r2SCAN predicts that a Zn atom (bonded to 5 O; to 4 O without the defect; 3.89 Å from the defect) at interstitial H (charge -1; as a hydroxyl; nearest metals Zn at 2.3 Å, Zn at 2.5 Å, In at 2.6 Å, In at 2.6 Å and In at 2.9 Å) in non-crystalline In–Ga–Zn oxide with [In]:[Ga]:[Zn] = 3:1:2 (remark: not checked against measurements; a learned potential made the glass; it may ionize in a larger cell; metals trap two of the electrons, and in HSE06 such forms are almost never as stable as charge +1; without the cell's charged background, about 0.2 eV higher per unit of positive charge; with the core hole its sign may differ) has an initial-state contribution to the Zn 1s binding energy shift from the average over Zn atoms in the defect-free film of -0.48 eV and an initial-state Zn 1s core-level binding energy shift relative to the same atom in the defect-free structure of -0.62 eV.